Simulation summary

We ran MS-PBEl on the (100) surface of Mg4In5Ga in P-1 (10.2 Å film) and found that its work function is 3.7 eV.